Compound & Symmetry & Case & Method & Remark & Result \\
\hline
monoclinic ZrTi$_{2}$SnSe$_{8}$ & #12 & point defect V$_{\mathrm{Se}}^{×}$ (next to 1 Sn, 1 Ti and 1 Zr), 36-site supercell, all Δμ = 0 relative to the elemental phases & r²SCAN+rVV10 & - & formation energy 1.29 eV \\
Ti$_{2}$MoS$_{6}$ & - & two-dimensional (2D) nanosheet & WC & doubtful: it includes the strain energy of another functional's geometry & formation energy -1.05 eV/atom \\